Calculated properties

HSE06 predicts that Ge5SeS5 [P1] (remark: doubtful: it includes the strain energy of another functional's geometry) has a formation enthalpy of -0.10 eV per atom. SevenNet-l3i5 (machine-learned potential) predicts that monoclinic Mn₆AlGa₂B₆ [C2/m, monoclinic] has a formation enthalpy of -0.43 eV per atom. HSE06 gives Ru3Pt2Ni [Cm] (remark: doubtful: it includes the strain energy of another functional's geometry) a formation enthalpy of 0.11 eV per atom. PBEsol predicts that orthorhombic Pd₅CuGa₆ [Cmmm, orthorhombic] has a formation enthalpy of -0.51 eV per atom. rev-vdW-DF2 predicts that a nanosheet of orthorhombic AgHS [Aem2, orthorhombic] (1 layer) (remark: doubtful: it includes the strain energy of another functional's geometry) has a formation enthalpy of -0.07 eV per atom. PBEsol predicts that In3Ga2Te5 [C2/m] has a formation enthalpy of -0.26 eV per atom. LDA predicts that monoclinic strontium dialuminate [C2/c, monoclinic] (remark: doubtful: it includes the strain energy of another functional's geometry) has a formation enthalpy of -3.41 eV per atom. LDA predicts that orthorhombic Fe₃Al₂ [Fdd2, orthorhombic] (remark: doubtful: it includes the strain energy of another functional's geometry) has a formation enthalpy of -0.18 eV per atom. BLYP predicts that Rb2PdH4 [P42/mnm] has a formation enthalpy of -0.43 eV per atom. HSE06 gives monoclinic La₂CrO₆ [C2/c, monoclinic] a formation enthalpy of -2.76 eV per atom. r²SCAN+SOC predicts that BaCa [P4/nmm] (remark: doubtful: it includes the strain energy of another functional's geometry) has a formation enthalpy of 0.03 eV per atom. PBEsol gives triclinic Ag₅In₂Sn₂ [P1̄, triclinic] a formation enthalpy of 0.00 eV per atom. r2SCAN predicts that FeRuPd2Ni4B4 [Amm2] has a formation enthalpy of -0.08 eV per atom. SevenNet-0 (machine-learned potential) gives trigonal Zr₂Ni₄ZnAl [P3̄m1, trigonal] a formation enthalpy of -0.53 eV per atom. r²SCAN+D3(BJ)-ATM predicts that trigonal NaLiCuF₆ [P312, trigonal] (remark: doubtful: it includes the strain energy of another functional's geometry) has a formation enthalpy of -2.14 eV per atom. LDA gives tetragonal Fe₅Si₂Ge [I4/mmm, tetragonal] a formation enthalpy of -0.40 eV per atom. HSE06 predicts that tetragonal CsMnF₄ [P4/n, tetragonal] has a formation enthalpy of -2.88 eV per atom. PBEsol gives Ag9Cu [P2/m] a formation enthalpy of 0.03 eV per atom. HSE06 predicts that trigonal Ga₈N₃As₄Sb [P3m1, trigonal] has a formation enthalpy of -0.06 eV per atom. r2SCAN gives Mn3CoIr2Si6 [C2/m] a formation enthalpy of -0.32 eV per atom. r2SCAN gives BeZn2TeSe2 [Cm] a formation enthalpy of -0.71 eV per atom. PBEsol+D3 predicts that monoclinic B₇N₄P₃ [Cm, monoclinic] (remark: doubtful: it includes the strain energy of another functional's geometry) has a formation enthalpy of -0.49 eV per atom. rVV10 predicts that rhombohedral SrTl₂O₂ [R3̄m, rhombohedral] has a formation enthalpy of -1.64 eV per atom. mBEEF gives Ti3RhIr8 [P2/m] (remark: doubtful: it includes the strain energy of another functional's geometry) a formation enthalpy of -0.77 eV per atom.